{"formula": "Si (silicon)", "case": "H_i-Ag_Si, Cs-symmetric defect, net charge -1", "xc": "HSE06 at r²SCAN's lattice", "H-Si bond distance at the defect in the 64-site cell with one k-point [Å]": 1.529}
{"formula": "orthorhombic Si2N2O (disilicon dinitride oxide)", "sg": "Cmc21", "case": "H_i, defect charge -1, C1 point symmetry", "xc": "PBEsol at r²SCAN's lattice", "H–Si bond length at the defect [Å]": 1.542}
{"formula": "β-silicon nitride", "sg": "P63/m", "case": "H_i-V_N, Cs-symmetric defect, net charge -3", "xc": "r²SCAN", "H–Si bond length at the defect [Å]": 1.564, "total spin moment m_spin [μB]": 1}
{"formula": "zircon-type hafnium silicate", "case": "H_i-V_O, defect charge -3, C1 point symmetry", "xc": "PBEsol at r²SCAN's lattice", "H–Si bond length at the defect [Å]": 1.769}
{"formula": "zinc-blende SiGe", "case": "H_i, ordered alloy, charge state +1, C_3v symmetry", "xc": "HSE06 at r²SCAN's lattice", "H-Si bond distance at the defect in the 64-site cell with one k-point [Å]": 1.556}
{"formula": "alpha-quartz SiO2", "sg": "P3221", "case": "vacancy of O next to interstitial H, charge -1, C1 symmetry", "xc": "HSE06 at r²SCAN's lattice", "H–Si bond length at the defect [Å]": 1.524}
{"formula": "4H-SiC", "sg": "P63mc", "case": "vacancy of C next to interstitial H, 4H polytype, charge +1, Cs symmetry", "xc": "r²SCAN", "remark": "may depend on the cell's size and k-points", "shortest H–Si bond length at the defect [Å]": 1.569, "total spin moment m_spin [μB]": 0}
{"formula": "h-boron nitride", "case": "H_i-Si_B, C3v-symmetric defect of charge 0, computed at the measured unit-cell dimensions", "xc": "GGA-PBEsol", "H–Si bond length at the defect [Å]": 1.463}
{"formula": "HfZrO4", "sg": "Pc", "case": "Si on Hf's site next to interstitial H, polar orthorhombic phase, Hf and Zr in alternate (001) planes, charge -1, C1 symmetry", "xc": "r²SCAN", "H–Si bond length at the defect [Å]": 1.400, "total spin moment m_spin [μB]": 0}